Calculated properties

Cl₆MnRbV (P312, No. 149), (112̄0) face, 12.6 Å thick film by HSE06 → maximum site-projected spin moment 4.601 μB